Task: estimate the LAK on r2SCAN geometries result for a Ga atom (with a share of the trapped electrons; neighbours O at 1.82, 1.94 and 1.96 Å; nearest metal Zn at 2.42 Å; 1.76 Å from the defect) at an O vacancy (charge 0; the missing O was bonded to 1 In, 1 Ga and 2 Zn; nearest metals Ga at 1.8 Å, Zn at 1.9 Å, Zn at 2.4 Å, In at 2.5 Å and In at 3.4 Å) in amorphous 3:1:2 indium-gallium-zinc oxide (remark: such values missed their lab check; a learned potential made the glass).
Answer: quadrupole coupling C_Q of ⁷¹Ga 20.8 MHz and field-gradient asymmetry η 0.57

Q: What does r2SCAN-D4//PBE0-D3(BJ) give for the gas-phase reaction AlMe2(NiPr2) → AlMe2(NHiPr) + propene (remark: not checked against measurements)?
A: The activation enthalpy at 298 K (one step) is 265.4 kJ/mol.

Task: estimate the RPBE//rev-vdW-DF2 result for CoH(PF₃)₄(g) + AlH(CH₃)₂(g) → CoAl(s) + 4 PF₃(g) + 2 CH₄(g) (remark: this method missed its lab check, putting depositions too far uphill).
Answer: electronic reaction energy -1.50 eV, reaction free energy with each gas at 1 bar (200 °C) -4.17 eV, reaction free energy with each gas at 1 bar (300 °C) -4.71 eV and reaction free energy with each gas at 1 bar (400 °C) -5.23 eV

Q: What does DFT-r2SCAN give for a Zn atom (bonded to 4 O; 2.57 Å from the defect) at interstitial H (charge +1; as a hydroxyl; nearest metals Ga at 2.3 Å, Zn at 2.6 Å, Ga at 2.7 Å, Zn at 2.9 Å and Zn at 3.1 Å) in amorphous Ga-Zn oxide (Ga:Zn = 1:5) (remark: such values missed their lab check; a learned potential made the glass)?
A: The quadrupole coupling C_Q of ⁶⁷Zn is 19.4 MHz and the field-gradient asymmetry η is 0.85.

Q: What does r2SCAN+rVV10 give for Cu_3 on clean Ta-terminated θ-TaN(0001) (lowest form found, unreacted with the surface) (remark: this method missed its lab check; the program warned about an electronic state; the slab's magnetism may be an artefact)?
A: The binding energy per atom against isolated adatoms (positive if bound) is 0.12 eV, the energy to detach one atom as an isolated adatom is 0.26 eV, the energy per atom relative to the bulk metal is -0.15 eV and the binding energy per atom against free atoms (positive if bound) is 4.29 eV.

Task: estimate the RPBE//rev-vdW-DF2 result for the reaction Si(CH3)3(N(C(CH3)(NCH3))(CH3))* → Si(CH3)2(N(C(CH3)(NCH3))(CH3))* + CH3* on Cu(111).
Answer: energy of the transition state relative to the gas-phase reactant 2.92 eV

Q: What does ωB97M(2) with measured sublimation enthalpies give for the reaction IrF6(g) + 3 chd(g) → Ir(s) + 3 C6H6(g) + 6 HF(g) (chd: 1,3-cyclohexadiene) (remark: the same calculation in ωB97M-V missed its lab check)?
A: The reaction enthalpy at 298 K is -7.82 eV.

Task: estimate the r2SCAN+rVV10 result for lone chromium adatom on suspended monolayer 1H-MoS₂ with a molybdenum monovacancy (remark: not checked against measurements; the atom falls into the opening, which then holds it; leaving the opening costs more).
Answer: barrier to pass through the sheet from where it lands 0.00 eV

Task: estimate the r2SCAN+rVV10 result for the etch step (*O)3Si(OCH3) + HF(g) → (*O)2SiF(OCH3) + *OH (HF breaking the Si-O back bond) on hydroxylated (101) face of α-cristobalite (SiO₂) bearing 4.9 Q³ silanols per nm² (1.63 nm² cell) (remark: charges from the smooth valence density).
Answer: total Bader charge of the atoms that came from the gas (at the transition state) -0.11 e and total Bader charge of the atoms that came from the gas (with the products adsorbed) -0.17 e

Task: estimate the r2SCAN + T-matrix and Boltzmann transport result for substitutional Nb on the Ga site in ZnInGaO₄ (IGZO) in #160 (ordered model, charge +2, no free-carrier scattering, 1e20 defects/cm³, averaged over directions) (remark: this method missed its lab check on dopants that give free carriers; the defect's scattering is probably a little low; the real, disordered material conducts heat much less well).
Answer: lattice thermal conductivity at 300 K (free paths limited by boundaries to 20 nm) 5.11 W/(m K), lattice thermal conductivity at 300 K (free paths limited by boundaries to 100 nm) 8.99 W/(m K) and lattice thermal conductivity at 300 K (free paths limited by boundaries to 1000 nm) 15.4 W/(m K)

Q: What does rev-vdW-DF2 on r2SCAN+rVV10 geometries give for one Cd atom on a free-standing pristine PtSe₂ monolayer with the octahedral 1T structure (remark: not checked against measurements)?
A: The barrier to pass through the sheet from where it lands is 2.10 eV.

Task: estimate the DFT-HSE06 result for H on Si's site in diamond cubic Si in Fd-3m (remark: this method missed its lab check).
Answer: highest stable charge 1 e

Task: estimate the transition-state theory on PBEsol with r2SCAN+rVV10's prefactor result for one ruthenium atom adsorbed on a graphene sheet (remark: the same calculation in r2SCAN+rVV10 missed its lab check on barriers).
Answer: rate per path of hopping in the easiest direction (25 °C) 0.23 s⁻¹, rate per path of hopping in the easiest direction (100 °C) 130 s⁻¹, rate per path of hopping in the easiest direction (250 °C) 180000 s⁻¹ and rate per path of hopping in the easiest direction (400 °C) 9.5e+06 s⁻¹

Task: estimate the DFT-HSE06 result for interstitial Cu in BN in F-43m (remark: a lower state may be missing; less sure for a partly filled d or f shell; the host's gap may be too narrow; this method missed its lab check).
Answer: transition level above valence band (+2/+1) 0.33 eV and transition level below conduction band (+2/+1) 5.46 eV

Q: What does ωB97X-D3(BJ) give for gaseous IrH(CO)3⁺ (doublet, cation of: tricarbonylhydridoiridium)?
A: The zero-point energy is 0.913 eV, the lowest harmonic wavenumber is 81 cm-1 and the highest harmonic wavenumber is 2341 cm-1.

Task: estimate the DFT-HSE06 result for ZrCoP in Pnma (r2SCAN structure, axes b < a < c) (remark: its Fermi surface is small, so slight doping could change this greatly).
Answer: ballistic conductance per area (across the (111) plane) 0.0554 ×10¹⁵ S/m²

Q: What does DFT (LDA) give for wurtzite ZnO containing 66.7 at.% magnesium relative to total cations ((0001) film at 0% biaxial strain, one quasi-random Mg32Zn16O48 cell) (remark: not checked against measurements)?
A: The electromechanical coupling kt² is 20.6 %.

Q: What does r2SCAN on r2SCAN+rVV10 geometries give for an S atom (in OS; bonded to O, and to 2 Ru of the surface) of reacted SOCl2 (split into OS (on Ru) and 2 × Cl (on Ru)) on clean Ru(0001) surface (coverage 0.99 per nm²) (remark: other products may be lower)?
A: The Bader charge of S (ground state) is 0.46 e, the Bader charge of S (with the core hole, counting its charge) is 0.21 e and the adsorbate's gain of Bader electrons with the core hole (which overstates the charge transfer) is 0.98.

Q: What does ωB97M-V//ωB97X-D3(BJ) give for gaseous AlMe2(NH2) (name: amidodimethylaluminium)?
A: The vertical ionization energy is 9.67 eV.

Q: What does scalar-relativistic r2SCAN give for an isolated neutral Ni–Tc atom pair (lowest electronic state found, spin-unrestricted)?
A: The expectation value of S² (1.3 Å apart) is 3.85, the expectation value of S² (1.4 Å apart) is 3.77, the expectation value of S² (1.5 Å apart) is 3.76, the expectation value of S² (1.6 Å apart) is 8.78, the expectation value of S² (1.8 Å apart) is 8.81 and the expectation value of S² (2 Å apart) is 8.84.

Task: estimate the rev-vdW-DF2 result for CF3COOH adsorbed on W(110), with half a layer of O in threefold hollows (2×1) (coverage 0.88 per nm², intact) (remark: not checked against measurements).
Answer: adsorption energy (negative if bound) -1.20 eV

Q: What does transition-state theory on rev-vdW-DF2//r2SCAN+rVV10 give for the reaction N-H* + HfI4 → N-HfI3* + HI on amorphous Si3N4 with 4.3 NH2 and 4.3 NH per nm² (1.16 nm² cell, gas at 10 Pa) (remark: this method missed its lab check on sticking probabilities; includes a surface proton's move; its edge-sharing tetrahedra may be unusually reactive; one patch of a glass that a learned potential made; the slab has a lower form)?
A: The Arrhenius activation energy of the reaction from the adsorbed state (250 °C) is 0.92 eV and the log10 of the rate constant of the reaction from the adsorbed state in s⁻¹ (250 °C) is 2.9.

Q: What does r2SCAN with semicore states give for an In atom (bonded to 6 O at 2.11 to 2.54 Å) in amorphous In-Ga oxide (In:Ga = 3:1) (defect-free, quenched sample 4) (remark: such values missed their lab check, which had only other elements; a learned potential made the glass)?
A: The quadrupole coupling C_Q of ¹¹⁵In is -247 MHz.

Task: estimate the r2SCAN + T-matrix and Boltzmann transport result for substitutional Cu on the Si site in 3C-carborundum (neutral, 3 unpaired electrons, 1e20 defects/cm³, 300 K, relaxation-time approximation) (remark: this method missed its lab check; leaves out scattering by the defect's spin or reorientation; may not be converged in the phonon mesh).
Answer: phonon frequency (below which 50% of the heat is carried) 2.1 THz and phonon mean free path (below which 50% of the heat is carried) 2400 nm